Simulation summary

[evGW@r2SCAN] rhombohedral Na4BaP2 in R-3m, #166: theoretical Eg = 1.79 eV
[HSE06 hybrid DFT] BaMgO2 in P4/nmm: theoretical Eg = 4.19 eV